compound, space group, case, method, remark, result
ZrVNb₂N₄, "P3m1, no. 156", on the lattice of ZrTaNb2N4, DFT (r2SCAN), -, ρph(300 K) in the ab plane 39.05 μΩ-cm; 300 K lattice-scattering resistivity along c 298.9 μΩ-cm; λep 0.311; electronic mean free path ℓ at 300 K 6.130 nm
LaBr₂, "R3m, no. 160", -, r2SCAN+D3(BJ), "doubtful: the average over energy may be far from the value at the Fermi level itself, and can even change the other way", density of states within about 0.2 eV of the Fermi energy 1.488 states/eV per atom
Ti4GaIn, P-6m2, -, DFT (PBEsol), without LO-TO splitting, highest-frequency Γ mode without LO–TO splitting 298 cm⁻¹
SrYAlGa3, R3m, -, DFT (PBEsol), -, volume 20.4 Å^3/atom
MgLu₂CoO₆, "R-3, no. 148", -, DFT (PBEsol), -, wavenumber of the lowest-lying optical phonon at the Brillouin zone centre (negative if imaginary) 94.02 cm⁻¹
LiKSO4, I-4, on the lattice of LiAgSO4, DFT (r2SCAN), without LO-TO splitting, highest-frequency Γ mode without LO–TO splitting 1168 cm⁻¹
ordered Mg₀.₅Zn₀.₅Sc₂O₄, "R3m, no. 160", -, r2SCAN+D3(BJ)-ATM, -, formation energy per atom -3.40 eV per atom
FeSi-type RuSi, P213, -, DFT (PBEsol), -, volume 12.9 Å^3/atom
Ti₂TaS₅Se, "P3m1, no. 156", at 1.5 GPa, r2SCAN+D3(BJ), -, density of states within about 0.2 eV of the Fermi energy 0.311 states/eV per atom
ordered La₂GaSn₁.₅Ge₁.₅, "C2, no. 5", -, DFT (LDA), doubtful: it includes the strain energy of another functional's geometry, formation energy per atom -0.65 eV per atom
rock-salt GaN, -, "+4.5% biaxial strain in the (110) plane, other dimensions held", GFN1-xTB (tight binding), -, ΔE vs. the undeformed cell 30.44 meV per atom; avg. in-plane stress (+ = tension) 9.315 GPa
PbTiO₃, "P2₁/m, no. 11", +3% biaxial strain in the (100) plane, r2SCAN-L, -, calculated band gap Eg 3.09 eV
W₂MoS₅Se, "Cm, no. 8", -, rVV10, -, hole conductivity effective mass (directional harmonic mean) 0.740 m0; shear modulus (VRH average) 35.74 GPa; VRH-averaged elastic modulus E 88.63 GPa; νH 0.240
HfTi₂Pt₄As₄, "I-42m, no. 121", -, PET-MAD-S 1.6 (machine-learned potential), -, B0 130 GPa
Ba₂RuH₆, "Fm-3m, no. 225", -, PET-OMAD-S (machine-learned potential), -, B0 42 GPa
PbFe₂S₄, "I4/m, no. 87", -, hybrid DFT (HSE06), -, wavenumber of the lowest-lying optical phonon at the Brillouin zone centre (negative if imaginary) -60.99 cm⁻¹